First-principles data

## an adlayer of atomic I on Al-terminated Ni2Al3(10-11), 1.21 nm² cell
rev-vdW-DF2 results
remark: not checked against measurements
mean formation energy per adsorbate (5.8 per nm², against I2(g)): -1.92 eV
mean formation energy per adsorbate (6.6 per nm², against I2(g)): -1.78 eV
mean formation energy per adsorbate (7.4 per nm², against I2(g)): -1.71 eV